First-principles data

* Fe$_{7}$Pd$_{9}$ [I4/mmm, no. 139]: GGA-PBEsol (remark: not the ground state) volume per atom 13.4 Å^3/atom
* Hf2Mo2C3 [R-3m]: r2SCAN+rVV10 volume per atom 12.6 Å^3/atom